DFT results

B6P2AsSb3 (P3m1, No. 156), -2.4% biaxial strain in the (10-10) plane, other dimensions held / PET-MAD-S 1.6 (machine-learned potential) / lowest optical-branch frequency at the BZ center (negative for an imaginary mode) 64.92 cm^-1
ordered YGa1.5Al1.5 (Pmmm, No. 47) / HSE06 / lowest optical-branch frequency at the BZ center (negative for an imaginary mode) 91.68 cm^-1
CuPtSn8 (C222, No. 21) / PBEsol / lowest optical-branch frequency at the BZ center (negative for an imaginary mode) 39.23 cm^-1
Na4IrO4 (C2/m, No. 12) / MACE-MPA-0 (machine-learned potential) / lowest optical-branch frequency at the BZ center (negative for an imaginary mode) 88.07 cm^-1
CdGa2GeAs4 (I-42m) / LDA / lowest optical-branch frequency at the BZ center (negative for an imaginary mode) 59.23 cm^-1
ordered Ga0.4Al0.6N (R3m, No. 160) / PBEsol / lowest optical-branch frequency at the BZ center (negative for an imaginary mode) 105.3 cm^-1 / orientationally averaged electronic relative permittivity ε_r,∞ 5.102 / isotropic average of the lattice thermal conductivity tensor at 300 K 111.5 W/(m·K) / lattice contribution to the thermal conductivity normal to the c axis at 300 K 140.0 W/(m·K) / isotopically pure lattice thermal conductivity κ_pure at 300 K, averaged over x, y and z 119.5 W/(m·K) / polarization-averaged long-wavelength refractive index 2.259
CuHg2InSe4 (I-4), +0.5% biaxial strain in the (001) plane / PBEsol / lowest optical-branch frequency at the BZ center (negative for an imaginary mode) 29.39 cm^-1
FePtPdNi5 (P4/mmm) / EAM (force field) / lowest optical-branch frequency at the BZ center (negative for an imaginary mode) 94.27 cm^-1
scheelite LuNbO4 (I41/a) / PBEsol / lowest optical-branch frequency at the BZ center (negative for an imaginary mode) 99.85 cm^-1 / orientationally averaged electronic relative permittivity ε_r,∞ 5.043 / polarization-averaged long-wavelength refractive index 2.246 / double refraction (n_e − n_o) -0.079
V2SnWS8 (Pmm2, No. 25) / rVV10 / lowest optical-branch frequency at the BZ center (negative for an imaginary mode) 27.40 cm^-1
LiMg2AlO4 (I-42m, No. 121) / r2SCAN / lowest optical-branch frequency at the BZ center (negative for an imaginary mode) 274.7 cm^-1 / orientationally averaged electronic relative permittivity ε_r,∞ 2.740 / polarization-averaged long-wavelength refractive index 1.655 / double refraction (n_e − n_o) 0.014
Hf2PS2 (R-3m, No. 166) / optB88-vdW / lowest optical-branch frequency at the BZ center (negative for an imaginary mode) 77.01 cm^-1
HfPt2S2Se4 (C2/m, No. 12) / rVV10 / lowest optical-branch frequency at the BZ center (negative for an imaginary mode) -36.89 cm^-1
HfGeO4 (hafnium germanate) (Cmmm, No. 65), +3% biaxial strain in the (001) plane / MACE-MPA-0 (machine-learned potential) / lowest optical-branch frequency at the BZ center (negative for an imaginary mode) 139.6 cm^-1
CaCu2As2 (P-3m1, No. 164), on the lattice of CaMn2As2 / PET-OMat-S (machine-learned potential) / lowest optical-branch frequency at the BZ center (negative for an imaginary mode) 73.00 cm^-1
BaAuGe3 (I4mm, No. 107) / r2SCAN / lowest optical-branch frequency at the BZ center (negative for an imaginary mode) 78.68 cm^-1
CH3Cl (Cmc21, No. 36) / rVV10 / lowest optical-branch frequency at the BZ center (negative for an imaginary mode) 75.83 cm^-1
TaNbTi (Imma, No. 74) / r2SCAN / lowest optical-branch frequency at the BZ center (negative for an imaginary mode) 55.39 cm^-1
BaCaF2 (R-3m) / PET-MAD-S 1.6 (machine-learned potential) / lowest optical-branch frequency at the BZ center (negative for an imaginary mode) 111.0 cm^-1
TaPt2 (Immm, No. 71), at 6 GPa / HSEsol / lowest optical-branch frequency at the BZ center (negative for an imaginary mode) 119.0 cm^-1
MgCdZn2Te4 (R3m, No. 160) / PBEsol / lowest optical-branch frequency at the BZ center (negative for an imaginary mode) 26.33 cm^-1
Na2LiAg3C6 (R32, No. 155), +2.25% uniaxial strain along [11-20] / r2SCAN / lowest optical-branch frequency at the BZ center (negative for an imaginary mode) 36.53 cm^-1 / orientationally averaged electronic relative permittivity ε_r,∞ 3.559 / polarization-averaged long-wavelength refractive index 1.887
InAu2Sb (R-3m, No. 166) / PBEsol / lowest optical-branch frequency at the BZ center (negative for an imaginary mode) 79.28 cm^-1
TiRu2Ni (P4/mmm, No. 123) / HSE03 / lowest optical-branch frequency at the BZ center (negative for an imaginary mode) 130.2 cm^-1